Simulation summary

Task: estimate the PET-MAD-S 1.6 (machine-learned potential) result for rhombohedral ordered YSc0.5In0.5N2(11-20) (space group R3m) (film thickness 6.7 Å).
Answer: surface energy 2.09 J/m2

Task: estimate the PET-OMat-S (machine-learned potential) result for orthorhombic VW2N3(010) (space group Amm2) (film thickness 4.3 Å).
Answer: surface energy 2.34 J/m2

Task: estimate the PET-MAD-S 1.6 (machine-learned potential) result for orthorhombic TiTaGe2Si2(110) (space group F222) (film thickness 6.3 Å).
Answer: surface energy 1.80 J/m2

Task: estimate the PBE result for trigonal Si2CGe(11-20) (space group P3m1) (film thickness 6.8 Å) (remark: doubtful: it includes the strain energy of another functional's geometry).
Answer: surface energy 0.17 J/m2

Task: estimate the PBEsol result for rhombohedral ordered Ga0.5In0.5As0.5Sb0.5(11-20) (space group R3m) (film thickness 6.5 Å).
Answer: surface energy 0.57 J/m2

Q: What does r2SCAN+rVV10 give for the (010) surface of ZrNb2CN2 (space group Immm) (9.0 Å film) (remark: doubtful: it includes the strain energy of another functional's geometry)?
A: The surface energy is 1.77 J/m2.

Experimentally, InP (F-43m) has a surface energy of 0.86 J/m² ((110) face, fracture surface energy).
Task: estimate the revPBE result for WZ InP(10-10) (film thickness 14.6 Å) (remark: doubtful: it includes the strain energy of another functional's geometry).
Answer: surface energy 0.45 J/m2

Q: What does r2SCAN give for orthorhombic ordered PtGe0.5Si0.5(010) (space group Pmc21) (film thickness 18.2 Å) (remark: doubtful: it includes the strain energy of another functional's geometry)?
A: The surface energy is 1.82 J/m2.